Calculated properties

Q: What does r²SCAN+SOC give for a neutral Se antisite on the Te site (site 1 of 2) in ordered Sc₃SiTe₁.₅Se₀.₅ (P-1, triclinic) (relative to the pure elements, supercell of 36 atoms) (remark: doubtful: it includes the strain energy of another functional's geometry)?
A: The formation energy is -0.92 eV.

Task: estimate the hybrid DFT (HSE06) result for KInAu₂I₄ (potassium indium gold iodide) (I222, orthorhombic).
Answer: calculated band gap 3.25 eV